Simulation summary

At the DFT-HSE06 level, a (11-20)-oriented GaCuSr2 surface [R3m] (film thickness 4.3 Å) shows a work function of 2.7 eV.